First-principles data

| formula | system | method | remark | O 1s core-level binding energy (CLBE, from the surface's pre-adsorption vacuum level, aligned to one measured peak) [eV] | ΔBE(O 1s) vs. the substrate peak [eV] |
|---|---|---|---|---|---|
| α-cristobalite SiO2(101) with 4.9 single silanols per nm² | surface O atom (bonded to Si, and to Hf of the adsorbate; 0.2 Å below the adsorbate-free surface's top heavy atom) beside the adsorbed product of the step O-Hf(C5H5)(NMe2)2* + H → O-Hf(C5H5)(NMe2)(NMeCH2)* + H2 (earlier: HfCp(NMe2)3 binds at O-H and loses NMe2 as HNMe2), coverage 0.61 per nm² | PBEsol ΔSCF on r2SCAN+rVV10 geometries | its lab check passed, but had no case like this; the product may have lower forms | 536.58 | -1.37 |